First-principles data

formula; symmetry; system; method; remark; substitution energy E_sub [eV]
HgSbTeI; No. 8; In-for-Hg substitution (In_Hg), 1-in-6 replacement; PET-OMAD-S (machine-learned potential); -; -0.02
LaRh2P2; No. 67; Y-for-La substitution (Y_La), 1-in-6 replacement; r2SCAN+SOC; -; 0.25
Be3HgZn2Te6; P3m1; Cl substituting for Te (next to 3 Be and 1 Zn), 1 in 18; PET-OMAD-S (machine-learned potential); -; 0.17
MgVO3; Cmcm; Al substituting for Mg, 1 in 6; mBEEF; doubtful: it includes the strain energy of another functional's geometry; 0.47
Sr2HgPBi; No. 2; As-for-Bi substitution (As_Bi), 1-in-6 replacement; SevenNet-0 (machine-learned potential); -; -0.35
B2 cobalt monosilicide; -; Cd-for-Co substitution (Cd_Co), 1-in-16 replacement; r2SCAN+rVV10; -; 5.59
HfNiCuIn; No. 164; Ta-for-Hf substitution (Ta_Hf), 1-in-8 replacement; HSE06; doubtful: it includes the strain energy of another functional's geometry; 1.14
Ag3NO3Se; No. 161; As-for-N substitution (As_N), 1-in-4 replacement; r2SCAN+D3(BJ)-ATM; -; -1.01
NbRuNiAl; No. 119; Co-for-Ru substitution (Co_Ru), 1-in-8 replacement; HSE06; doubtful: it includes the strain energy of another functional's geometry; 0.74
MnFeCo2Ni4; No. 123; Ag-for-Co substitution (Ag_Co) (next to 4 Mn and 8 Ni), 1-in-8 replacement; PBEsol; -; 0.90
Rb2MgCdF6; No. 225; Zn-for-Cd substitution (Zn_Cd), 1-in-4 replacement; MACE-MPA-0 (machine-learned potential); -; -0.26
2H-tungsten(IV) selenide; -; Al-for-W substitution (Al_W), 1-in-8 replacement; r2SCAN+rVV10; -; 2.59
Al7P2As3Sb2; No. 160; Si-for-P substitution (Si_P) (site 2 of 2), 1-in-8 replacement; LDA; doubtful: it includes the strain energy of another functional's geometry; 1.73
hexagonal magnesium diboride; -; Co-for-Mg substitution (Co_Mg), 1-in-8 replacement; MACE-MPA-0 (machine-learned potential); -; 0.30
Sr3NbTi2O9; No. 164; Cl-for-O substitution (Cl_O) (next to 2 Ti), 1-in-27 replacement; SevenNet-0 (machine-learned potential); -; 3.17
Sn2S3Se; No. 156; Cl-for-S substitution (Cl_S) (site 4 of 6), 1-in-18 replacement; LDA; doubtful: it includes the strain energy of another functional's geometry; -0.44